| Crystal | Space group | System | Functional | Result |
|---|---|---|---|---|
| Nb1 O5 P1 | P4/n | - | HSE06 | calculated band gap 4.97 eV |
| Ba5Ga6O14 | Cmc21 | - | r2SCANh | calculated least direct gap 4.47 eV; density 5.48 g/cm³; energy above competing phases 42 meV/atom |
| Li2PbO3 | C2/c | (11-3) surface | r2SCAN | surface energy 0.85 J/m2 |
| Bi3 Ga1 O6 | Cmc21 | - | an optimally tuned hybrid (PBE-based) | tuned share of exact exchange at short range 19.1 %; spread of the Wannier function that it's tuned on 2.14 Å² |
| Ca4 Mg1 N1 | Cmcm | - | optB86b-vdW | formation energy -0.46 eV/atom |
| monoclinic Gd2MoO6 | - | gap: HSE06, wavelength: 589, thickness: 500 | an independent-particle absorption spectrum (r2SCAN+U, shifted to HSE06's gap) | calculated height of the onset of absorption above the band gap 0.45 eV; refractive index at 589 nm 2.22; birefringence at 589 nm 0.105 |
| moganite (SiO2) | - | Ga substitutional on Si | r2SCAN, against HSE06's band edges | defect's acceptor level, above the valence-band top 2.60 eV; defect's deepest level, from the nearer band edge 2.60 eV; peak of the defect's emission 3.75 eV; defect's classical barrier to capture 2.46 eV |
| TaAlB | Cmcm | (010) surface | the study of adsorption in HSE06+D4 (starting from r2SCAN's structures) | adsorption energy of O by HSE06+D4 -1.55 eV |